First-principles data

Compound & Symmetry & Case & Functional & Average nearest-neighbor distance ⟨d$_{NN}$⟩ [Å] & Slab thickness between the outermost nuclei [Å] & Shortest interatomic distance [Å] \\
\hline
trigonal MgPb$_2$SSe$_2$ (11$\bar{2}$0) & P3m1 & 4.1 Å thin film & DFT-HSE06 & 2.637 & 2.047 & 2.473 \\
tetragonal RuRh$_4$Al$_5$ (101) & P4/mmm & 11.7 Å thin film & DFT-r2SCAN & 2.488 & 10.86 & 2.414 \\
K2CdSiTe4 & I-42m & (100) surface, 8.5 Å film & DFT-HSE06 & 2.822 & 7.330 & 2.525 \\
Pt2AgB & P21/m & (100) surface, 11.2 Å film & DFT-r2SCAN & 2.290 & 10.25 & 2.043 \\